Calculated properties

NbW3Mo in Fmm2, (010) surface, 6.7 Å film; rev-vdW-DF2 (remark: doubtful: it includes the strain energy of another functional's geometry); surface energy: 3.5 J/m2